{"formula": "Ti3TaO3N", "sg": "P4mm", "xc": "r2SCAN meta-GGA", "bulk modulus [GPa]": 225}
{"formula": "Na3TaO4", "sg": "Pmn21", "xc": "r2SCAN meta-GGA", "formation energy [eV per atom]": -2.47}
{"formula": "Ir₂MnSi", "sg": "I4/mmm, tetragonal", "xc": "r2SCAN meta-GGA", "V/N [A^3/atom]": 13.4}
{"formula": "MgO", "sg": "P6₃/mmc, hexagonal", "xc": "r2SCAN meta-GGA", "formation energy [eV per atom]": -2.92, "measured": "MgO (Fm-3m): formation enthalpy -601.6 kJ/mol, or -3.118 eV/atom"}
{"formula": "Ca7Cu8MgO16", "sg": "P-4m2", "xc": "HSE06 hybrid DFT", "V/N [A^3/atom]": 11.7}
{"formula": "MnFeCo2", "sg": "P4/nmm", "xc": "r2SCAN meta-GGA", "V/N [A^3/atom]": 11.8}
{"formula": "ordered inverse spinel Zn₂TiO₄", "case": "Mn substituting for Ti (MnTi)", "xc": "r2SCAN, against HSE06's band edges", "energy of the defect's acceptor level (E_VBM = 0) [eV]": 3.13, "depth of the deepest Mn level [eV]": 1.03}
{"formula": "Eu₂Te₄O₁₁", "sg": "C2/c, monoclinic", "xc": "HSE06 hybrid DFT", "calculated Eg^dir [eV]": 2.61}